Compound & Space group & System & Method & Remark & Result \\
\hline
monoclinic Bi$_{2}$Sb$_{4}$S$_{3}$Te$_{6}$ & Cm & two-dimensional structure, 1-layer & PET-OMat-S+D3(BJ) (machine-learned potential) & - & heat of formation -0.15 eV/atom \\
tetragonal CuAg & P4/nmm & - & r2SCAN+D3(BJ) & - & calculated energy band gap 0.00 eV \\
cubic InCuAuHf & F$\bar{4}$3m & (110) surface plane, 4.6 Å slab & r2SCAN+SOC & doubtful: it includes the strain energy of another functional's geometry & surface energy γ 1.19 J/m^2 \\
UNi4Zn & F-43m & neutral Zn vacancy, 24-atom cell & DFT-LDA & - & N(E) within ~0.4 eV of E$_{F}$ 1.299 states/eV per atom \\
tetragonal CrTi$_{4}$Ge$_{3}$ & I4/mcm & (101) surface plane, 8.8 Å slab & HSE12s & - & N(E) within ~0.2 eV of E$_{F}$ 0.561 states/eV per atom \\
BiSO & I4/mmm & (100) surface, 3.9 Å film & SOGGA & - & calculated E$_{g}$^dir 1.714 eV \\
orthorhombic NiCa$_{2}$ & Cmcm & (001) surface plane, 4.0 Å slab & DFT-LDA & - & N(E) within ~0.2 eV of E$_{F}$ 0.642 states/eV per atom \\
BeTe & R-3m & Bi substituting for Te, 1 in 26 & PET-OMat-S+D3(BJ) (machine-learned potential) & - & substitution energy E$_{sub}$ 1.83 eV \\
rhombohedral Hf$_{4}$C$_{3}$ & R$\bar{3}$m & (11$\bar{2}$0) surface plane, 6.5 Å slab & r2SCAN+SOC & doubtful: it includes the strain energy of another functional's geometry & surface energy γ 3.12 J/m^2 \\
L10 IrNb & - & Rh on the Nb site, Rh doping level: 25% & rev-vdW-DF2 & - & N(E) within ~0.4 eV of E$_{F}$ 0.588 states/eV per atom \\
Ti3Nb2Ru5 & P4/mmm & (101) surface, 6.0 Å film & GGA-PBEsol & - & E$_{vac}$ − E$_{F}$ 4.09 eV \\
hexagonal Ag$_{15}$Pd & P$\bar{6}$m2 & neutral Ag self-interstitial, 32-site supercell & GGA-PBEsol & - & N(E) within ~0.4 eV of E$_{F}$ 0.294 states/eV per atom \\
rhombohedral AlInAsSb & R3m & neutral As self-interstitial, 28 atoms per supercell, pure elements as reference & GGA-PBEsol & - & defect formation energy 2.29 eV \\
Bi4As2S3 & P-3m1 & Ge substituting for As, 1 in 8 & HSE06+D3(BJ) & - & calculated maximum bandgap in the neighbourhood of the Fermi energy 0.771 eV; calculated HOMO-LUMO gap 0.000 eV \\
Pt$_{3}$Se$_{4}$Te$_{2}$ & - & Bi on the Pt site (next to 3 Se and 3 Te) in a sheet, substituted fraction x = 1/9 & r2SCAN meta-GGA & doubtful & conduction band minimum below the vacuum level 4.75 eV \\
monoclinic Sn$_{3}$Ge$_{5}$Si$_{4}$ & Cm & neutral Sn-on-Si antisite defect (next to 1 Ge and 3 Sn), 36 atoms per supercell, pure elements as reference & r2SCAN meta-GGA & - & defect formation energy 0.35 eV \\
monoclinic Sn$_{3}$TaS$_{4}$Se$_{4}$ & Pm & Te on the Se site (site 1 of 3), substituted fraction x = 1/8 & HSE06+D3(BJ) & - & N(E) within ~0.4 eV of E$_{F}$ 0.189 states/eV per atom \\
TiV2WN2 & Imm2 & - & HSE06 hybrid DFT & doubtful: it includes the strain energy of another functional's geometry & heat of formation -0.84 eV/atom \\
orthorhombic CrW$_{6}$Mo$_{2}$ & Immm & - & HISS & - & calculated energy band gap 0.00 eV \\
trigonal BiSnCuCo & P3m1 & neutral Cu vacancy defect, 36 atoms per supercell, pure elements as reference & r2SCAN+SOC & doubtful: it includes the strain energy of another functional's geometry & defect formation energy 0.33 eV \\
rhombohedral RuLa$_{2}$SrO$_{6}$ & R$\bar{3}$ & - & r2SCAN+rVV10 & - & calculated HOMO-LUMO gap 0.706 eV \\
tetragonal Sn$_{2}$Cu$_{2}$Sm & P4/nmm & (100) surface plane, 4.4 Å slab & GGA-PBEsol & - & E$_{vac}$ − E$_{F}$ 4.13 eV \\
Cs2KMoBr3Cl3 & Fmm2 & - & DFT-LDA & - & largest atomic spin magnetic moment 2.343 Bohr magnetons \\
monoclinic Ni$_{4}$Co$_{3}$Fe$_{2}$ & C2/m & - & r2SCAN+rVV10 & - & mean atomic volume 10.8 Å3/atom \\
Ga3Al2P2Sb3 & Cm & (010) surface, 8.3 Å film & N12-SX & - & conduction band minimum below the vacuum level 3.70 eV \\
ZrMnSrN$_{3}$ & - & (110) thin film, slab thickness of about 9 Å, surface indexed in the ordered cell & HSE06 hybrid DFT & - & calculated energy band gap 0.92 eV \\
monoclinic RuHf$_{2}$Si$_{2}$ & C2/m & Co on the Ru site, substituted fraction x = 1/6 & HSE12s & - & N(E) within ~0.4 eV of E$_{F}$ 0.354 states/eV per atom \\
tetragonal Ni$_{2}$RhIr & I$\bar{4}$m2 & (100) surface plane, 5.4 Å slab & GGA-PBEsol & - & surface energy γ 2.92 J/m^2 \\
SbAsO$_{3}$ & - & neutral Sb vacancy defect in a sheet, 30-site supercell & r2SCAN meta-GGA & doubtful & E$_{vac}$ − E$_{VBM}$ 6.78 eV \\
trigonal AlIn$_{3}$AsSb$_{3}$ & P3m1 & Zn on the Al site, substituted fraction x = 1/4 & HSE06 hybrid DFT & - & substitution energy E$_{sub}$ 0.52 eV \\
trigonal Ge$_{2}$Si & P$\bar{3}$m1 & (10$\bar{1}$0) surface plane, H-passivated thin film, t = 3.4 Å & r2SCAN meta-GGA & - & E$_{vac}$ − E$_{VBM}$ 5.29 eV \\
Cd3ZnTe4 & Pmc21 & - & HSE06 hybrid DFT & - & heat of formation -0.59 eV/atom \\